We ran LDA on LaIr2B2C (I4/mmm) and found that its density of states within about 0.2 eV of the Fermi level is 0.399 states/eV per atom.

When In4Ga2P3As3 (P3m1, #156) (external pressure of 3 GPa) is calculated with PBEsol, the lowest optical phonon at the zone centre (negative if imaginary) is 28.50 cm⁻¹.

When LaMg4Ge3 (P4/mmm, #123) is calculated with PBEsol, the bulk modulus is 60 GPa.

When Mg4IrPdIn2 (P-6m2) (on the lattice of Mg4IrNiIn2) is calculated with r2SCAN, the mean distance to the nearest neighbour is 2.690 Å and the mean distance from the Pd site to its 11 nearest neighbours is 2.874 Å.

We ran r2SCAN on BeCd3Te3S (Cm) and found that its lowest optical phonon at the zone centre (negative if imaginary) is 45.66 cm⁻¹, its mean electronic relative permittivity is 7.111 and its long-wavelength refractive index (mean over directions) is 2.667.

We ran r2SCAN on Cu2InGaS4 (I-4, #82) (under uniaxial strain of +1.5% in the [110] direction) and found that its energy relative to the unstrained cell is 1.211 meV/atom and its uniaxial stress, positive in tension is 1.298 GPa.

We ran optB88-vdW on CsBi2F7 (Cmmm, #65) and found that its formation energy is -2.70 eV per atom.

When ZrMoS4 (Pm) (+3% biaxial strain in the (001) plane) is calculated with LDA, the density of states within about 0.2 eV of the Fermi level is 0.706 states/eV per atom, the energy relative to the unstrained cell is 21.92 meV/atom and the mean in-plane stress, positive in tension is 6.082 GPa.

We ran HSE06 on K3VO4 (I-42m, #121) (+1% (001) biaxial strain) and found that its theoretical smallest direct gap is 5.257 eV.

When BaBeSnO4 (Cm, #8) is calculated with PBEsol (remark: without LO-TO splitting), the highest zone-center phonon is 797 cm⁻¹.

We ran B1WC on GaAl3As3Sb (P3m1, #156) (biaxially strained by +2.4% in the (0001) plane, cell otherwise fixed) and found that its theoretical band gap is 0.83 eV.

We ran SevenNet-0 (machine-learned potential) on CrTaAs2 (P-3m1, #164) (remark: doubtful: it relaxed to a cell whose proportions differ from the given one's by over 8%) and found that its volume is 17.2 Å³ per atom.

When MgZn3Se3Te (Pmm2, #25) is calculated with AM05+U, the electron effective mass is 0.13 electron masses.

We ran HSE06 on InFeB2O6 (R-3, #148) (remark: not the ground state) and found that its volume is 9.7 Å³ per atom.

We ran MACE-MPA-0+D3(BJ) (machine-learned potential) on MgZn5Se6 (P3m1, #156) and found that its volume is 23.4 Å³ per atom.

We ran r2SCAN on TiTaW2Mo4 (P4/mmm, #123) and found that its lattice constant a is 4.480 Å, its lattice constant c is 6.340 Å, its density is 12.79 g/cm³ and its mean distance to the nearest neighbour is 2.742 Å.

When TaAlW2 (Fm-3m) is calculated with LDA, the formation energy is 0.12 eV per atom.

When MoIr3 (Pm-3m, #221) is calculated with PET-OMAD-S (machine-learned potential), the bulk modulus is 340 GPa.

We ran r²SCAN+D3(BJ) on In3GaSe2S2 (R3m, #160) (under uniaxial strain of +1.5% in the [11-20] direction) and found that its energy relative to the unstrained cell is 1.290 meV/atom and its uniaxial stress, positive in tension is 1.026 GPa.

When WTi3SSe7 (P3m1, #156) is calculated with HSE06+D3(BJ), the density of states within about 0.4 eV of the Fermi level is 0.184 states/eV per atom.

We ran HSE06 on Na2ZnSiSe2S2 (C2, #5) (remark: doubtful: it relaxed to a cell whose proportions differ from the given one's by over 8%; without LO-TO splitting) and found that its highest zone-center phonon is 521 cm⁻¹.

When Hf2TiS2Se4 (P-3m1, #164) is calculated with rVV10, the volume is 23.6 Å³ per atom.

We ran PET-OMAD-S (machine-learned potential) on ScAl3AsS3 (Immm, #71) and found that its volume is 17.7 Å³ per atom.

When GaBP2 (R3m, #160) is calculated with PET-OMAD-S+D3(BJ) (machine-learned potential), the shear modulus (Hill average) is 65.87 GPa, the Young's modulus (Hill average) is 165.5 GPa, the elastic constant C11 is 195.9 GPa, the elastic constant C12 is 63.61 GPa, the elastic constant C13 is 60.68 GPa and the elastic constant C33 is 265.2 GPa.